DFT results

- orthorhombic CoRu$_2$ (Cmcm): PBEsol+DMFT highest long-lived on-site d-electron moment in the paramagnetic (PM) phase 0.335 Bohr magnetons, largest equal-time local magnetic moment of any d shell 1.574 Bohr magnetons, quasiparticle mass enhancement 1.413
- orthorhombic Ir$_3$Co$_2$ (Cmmm): PBEsol+DMFT highest long-lived on-site d-electron moment in the paramagnetic (PM) phase 0.550 Bohr magnetons, largest equal-time local magnetic moment of any d shell 1.583 Bohr magnetons, quasiparticle mass enhancement 1.509
- Co2PdPtFe8 (C2/m): PBEsol+DMFT highest long-lived on-site d-electron moment in the paramagnetic (PM) phase 2.153 Bohr magnetons, largest equal-time local magnetic moment of any d shell 2.549 Bohr magnetons
- Tl2RuCl2Br4 (C2/m), -2.25% biaxial strain in the (010) plane, other dimensions held: PBEsol+DMFT highest long-lived on-site d-electron moment in the paramagnetic (PM) phase 1.678 Bohr magnetons, largest equal-time local magnetic moment of any d shell 2.090 Bohr magnetons
- cubic NbO (Pm$\bar{3}$m), under uniaxial strain of +0.75% in the [111] direction: PBEsol+DMFT highest long-lived on-site d-electron moment in the paramagnetic (PM) phase 0.099 Bohr magnetons, largest equal-time local magnetic moment of any d shell 1.582 Bohr magnetons, quasiparticle mass enhancement 1.134
- trigonal Ca$_3$Fe$_2$PbO$_9$ (P$\bar{3}$m1): PBEsol+DMFT highest long-lived on-site d-electron moment in the paramagnetic (PM) phase 3.185 Bohr magnetons, largest equal-time local magnetic moment of any d shell 3.423 Bohr magnetons
- Y4Co3Zn (Pmm2), +1% biaxial strain in the (010) plane: PBEsol+DMFT highest long-lived on-site d-electron moment in the paramagnetic (PM) phase 0.354 Bohr magnetons, largest equal-time local magnetic moment of any d shell 1.467 Bohr magnetons, quasiparticle mass enhancement 1.341
- NbMn3Te4 (P-43m): PBEsol+DMFT highest long-lived on-site d-electron moment in the paramagnetic (PM) phase 3.737 Bohr magnetons, largest equal-time local magnetic moment of any d shell 3.838 Bohr magnetons
- CaRhO (P42/mmc): PBEsol+DMFT highest long-lived on-site d-electron moment in the paramagnetic (PM) phase 0.261 Bohr magnetons, largest equal-time local magnetic moment of any d shell 1.158 Bohr magnetons, quasiparticle mass enhancement 1.371
- tetragonal Rh$_4$CoAl$_5$ (P4/mmm): PBEsol+DMFT highest long-lived on-site d-electron moment in the paramagnetic (PM) phase 0.275 Bohr magnetons, largest equal-time local magnetic moment of any d shell 1.362 Bohr magnetons, quasiparticle mass enhancement 1.345
- orthorhombic Ta$_2$Mn$_3$Al (Cmmm), +2.4% (001) biaxial strain, out-of-plane dimension fixed: PBEsol+DMFT highest long-lived on-site d-electron moment in the paramagnetic (PM) phase 0.760 Bohr magnetons, largest equal-time local magnetic moment of any d shell 2.006 Bohr magnetons, quasiparticle mass enhancement 1.729
- monoclinic Nb$_2$CrMn$_3$Ru$_6$ (C2/m): PBEsol+DMFT highest long-lived on-site d-electron moment in the paramagnetic (PM) phase 3.383 Bohr magnetons, largest equal-time local magnetic moment of any d shell 3.595 Bohr magnetons
- trigonal SrRuFeO$_6$ (P$\bar{3}$1c), -4.5% isotropic strain within the (0001) plane: PBEsol+DMFT highest long-lived on-site d-electron moment in the paramagnetic (PM) phase 2.827 Bohr magnetons, largest equal-time local magnetic moment of any d shell 3.078 Bohr magnetons
- hexagonal Cr$_5$Ge$_3$C (P6$_3$/mcm), under uniaxial strain of -1.2% in the [0001] direction: PBEsol+DMFT highest long-lived on-site d-electron moment in the paramagnetic (PM) phase 0.588 Bohr magnetons, largest equal-time local magnetic moment of any d shell 2.016 Bohr magnetons, quasiparticle mass enhancement 1.555
- tetragonal ZrTiZnGa (I$\bar{4}$m2): PBEsol+DMFT highest long-lived on-site d-electron moment in the paramagnetic (PM) phase 0.318 Bohr magnetons, largest equal-time local magnetic moment of any d shell 1.684 Bohr magnetons, quasiparticle mass enhancement 1.197
- monoclinic RbCrSe$_2$ (C2/c): PBEsol+DMFT highest long-lived on-site d-electron moment in the paramagnetic (PM) phase 2.233 Bohr magnetons, largest equal-time local magnetic moment of any d shell 2.842 Bohr magnetons
- tetragonal La$_2$Ni$_3$MnSn$_4$ (P$\bar{4}$m2): PBEsol+DMFT (remark: not the ground state) highest long-lived on-site d-electron moment in the paramagnetic (PM) phase 3.507 Bohr magnetons, largest equal-time local magnetic moment of any d shell 3.651 Bohr magnetons
- cubic LuMn$_6$Se$_8$ (Fm$\bar{3}$m), under uniaxial strain of -1% in the [111] direction: PBEsol+DMFT (remark: not the ground state) highest long-lived on-site d-electron moment in the paramagnetic (PM) phase 4.256 Bohr magnetons, largest equal-time local magnetic moment of any d shell 4.321 Bohr magnetons
- rhombohedral VSn$_2$S$_6$ (R$\bar{3}$), fixed NbSn$_2$S$_6$ cell: PBEsol+DMFT highest long-lived on-site d-electron moment in the paramagnetic (PM) phase 0.578 Bohr magnetons, largest equal-time local magnetic moment of any d shell 1.839 Bohr magnetons, quasiparticle mass enhancement 1.448
- orthorhombic MgCo$_2$AsP (Fmm2), Fmm2-ordered: PBEsol+DMFT highest long-lived on-site d-electron moment in the paramagnetic (PM) phase 0.238 Bohr magnetons, largest equal-time local magnetic moment of any d shell 1.359 Bohr magnetons, quasiparticle mass enhancement 1.441
- tetragonal BeMnS$_2$ (I$\bar{4}$2d), pressure: 3 GPa: PBEsol+DMFT highest long-lived on-site d-electron moment in the paramagnetic (PM) phase 4.744 Bohr magnetons, largest equal-time local magnetic moment of any d shell 4.771 Bohr magnetons
- Ti4O5 (I4/m), -1% biaxial strain in the (001) plane: PBEsol+DMFT highest long-lived on-site d-electron moment in the paramagnetic (PM) phase 0.147 Bohr magnetons, largest equal-time local magnetic moment of any d shell 1.433 Bohr magnetons, quasiparticle mass enhancement 1.349
- FeTlO3 (#148), shear strain of +1.5% between the [1-100] and [11-20] directions: PBEsol+DMFT highest long-lived on-site d-electron moment in the paramagnetic (PM) phase 2.825 Bohr magnetons, largest equal-time local magnetic moment of any d shell 3.095 Bohr magnetons
- triclinic FeMn$_3$Pd$_3$ (P1): PBEsol+DMFT highest long-lived on-site d-electron moment in the paramagnetic (PM) phase 3.737 Bohr magnetons, largest equal-time local magnetic moment of any d shell 3.853 Bohr magnetons